Compound  Symmetry  Case  Method  Volume [Å³/atom]
rhombohedral V$_{2}$S$_{3}$  R$\bar{3}$c, #167  at a pressure of 4 GPa  PET-MAD-S 1.6 (machine-learned potential)  15.1
SrZn2Si2N  Fmmm  -  PBEsol  16.8
triclinic AlInCu$_{2}$OSe$_{3}$  P1, #1  -  r²SCAN  19.8
triclinic CaKI$_{2}$Br  P1, #1  -  PET-OMat-S (machine-learned potential)  43.8